Simulation summary

At the PBE+SOC level, a 2D sheet of germanium(II) selenide shows an E_vac − E_VBM of 4.51 eV.